Calculated properties

Mg2SeTe(110) slab (space group P4/mmm), 11.4 Å film by HSE06 => ⟨d_NN⟩ 2.741 angstrom, distance between the top and bottom atomic planes of the slab 9.325 angstrom, smallest interatomic separation 2.582 angstrom
MoScO4F(001) slab (space group C2/m), 14.8 Å film by HSE06 => ⟨d_NN⟩ 1.801 angstrom, distance between the top and bottom atomic planes of the slab 14.86 angstrom, smallest interatomic separation 1.742 angstrom
CaFeIrP2 (space group I-4m2), (100) surface, 3.9 Å film by PBEsol => ⟨d_NN⟩ 2.366 angstrom, distance between the top and bottom atomic planes of the slab 2.368 angstrom
IrTaHf2(110) slab (space group P4/mmm), 9.2 Å film by r²SCAN => ⟨d_NN⟩ 2.762 angstrom, distance between the top and bottom atomic planes of the slab 7.025 angstrom, smallest interatomic separation 2.703 angstrom
Zn4CdTe5(010) slab (space group Cm), 8.7 Å film by HSE06 => ⟨d_NN⟩ 2.631 angstrom, distance between the top and bottom atomic planes of the slab 7.259 angstrom, smallest interatomic separation 2.597 angstrom
KFrI2(11-20) slab (space group R-3m), 13.0 Å film by HSE06 => ⟨d_NN⟩ 3.603 angstrom, distance between the top and bottom atomic planes of the slab 10.83 angstrom, smallest interatomic separation 3.429 angstrom
Ni4LaSi2(101) slab (space group I4/mcm), 7.7 Å film by r²SCAN => ⟨d_NN⟩ 2.380 angstrom, distance between the top and bottom atomic planes of the slab 6.939 angstrom, smallest interatomic separation 2.300 angstrom
ZnCo4Hf5(110) slab (space group P4/mmm), 6.7 Å film by PBEsol => ⟨d_NN⟩ 2.611 angstrom, distance between the top and bottom atomic planes of the slab 4.665 angstrom, smallest interatomic separation 2.491 angstrom
Pd4Ti(110) slab (space group I4/m), 13.1 Å film by r²SCAN => ⟨d_NN⟩ 2.694 angstrom, distance between the top and bottom atomic planes of the slab 11.99 angstrom, smallest interatomic separation 2.645 angstrom
FeScC2(100) slab (space group P4/nmm), 6.6 Å film by r²SCAN => ⟨d_NN⟩ 1.754 angstrom, distance between the top and bottom atomic planes of the slab 5.178 angstrom, smallest interatomic separation 1.298 angstrom
ZrBaN2(100) slab (space group P4/nmm), 4.1 Å film by HSE06 => ⟨d_NN⟩ 2.143 angstrom, distance between the top and bottom atomic planes of the slab 2.442 angstrom, smallest interatomic separation 1.980 angstrom
W2Ca2N5(110) slab (space group C2/m), 14.0 Å film by r²SCAN => ⟨d_NN⟩ 1.958 angstrom, distance between the top and bottom atomic planes of the slab 13.14 angstrom, smallest interatomic separation 1.758 angstrom
Ge3As2P (space group C2/m), sheet, 2 layers by r²SCAN+D3(BJ) => ⟨d_NN⟩ 2.390 angstrom, vertical distance between the top and bottom atoms 11.59 angstrom, average layer spacing d_avg 6.787 angstrom
Ta3W (space group R-3m), (0001) surface, 5.6 Å film by r²SCAN => ⟨d_NN⟩ 2.655 angstrom, distance between the top and bottom atomic planes of the slab 4.203 angstrom, smallest interatomic separation 2.465 angstrom
TlAgO2(11-20) slab (space group R-3m), 5.1 Å film by r²SCAN => ⟨d_NN⟩ 2.065 angstrom, distance between the top and bottom atomic planes of the slab 3.418 angstrom, smallest interatomic separation 2.033 angstrom
WVNbTa(110) slab (space group F-43m), 9.0 Å film by r²SCAN => ⟨d_NN⟩ 2.674 angstrom, distance between the top and bottom atomic planes of the slab 6.674 angstrom, smallest interatomic separation 2.652 angstrom
Pt2YBaP2(11-20) slab (space group P-3m1), 10.3 Å film by r²SCAN => ⟨d_NN⟩ 2.606 angstrom, distance between the top and bottom atomic planes of the slab 8.841 angstrom, smallest interatomic separation 2.323 angstrom
La2Mg3Sr(110) slab (space group P4/mmm), 11.3 Å film by r²SCAN => ⟨d_NN⟩ 3.379 angstrom, distance between the top and bottom atomic planes of the slab 9.193 angstrom, smallest interatomic separation 3.303 angstrom
Cs2GeCl5Br(100) slab (space group I4mm), 7.3 Å film by HSE06 => ⟨d_NN⟩ 2.605 angstrom, distance between the top and bottom atomic planes of the slab 6.810 angstrom, smallest interatomic separation 2.275 angstrom
Zr2N2Te(11-20) slab (space group P63/mmc), 5.5 Å film by r²SCAN => ⟨d_NN⟩ 2.251 angstrom, distance between the top and bottom atomic planes of the slab 6.200 angstrom, smallest interatomic separation 2.062 angstrom
Cu2SiTe3(010) slab (space group Fdd2), 18.7 Å film by PBEsol => ⟨d_NN⟩ 2.522 angstrom, distance between the top and bottom atomic planes of the slab 17.08 angstrom, smallest interatomic separation 2.483 angstrom
hcp metallic silver(10-11) slab, 8.8 Å film by r²SCAN => ⟨d_NN⟩ 2.864 angstrom, distance between the top and bottom atomic planes of the slab 6.893 angstrom, smallest interatomic separation 2.851 angstrom
Zn5Pd6Y(010) slab (space group Cmmm), 18.5 Å film by r²SCAN => ⟨d_NN⟩ 2.651 angstrom, distance between the top and bottom atomic planes of the slab 16.95 angstrom, smallest interatomic separation 2.607 angstrom
Ni3Co2Fe3(110) slab (space group P4mm), 8.6 Å film by PBEsol => ⟨d_NN⟩ 2.406 angstrom, distance between the top and bottom atomic planes of the slab 6.993 angstrom, smallest interatomic separation 2.354 angstrom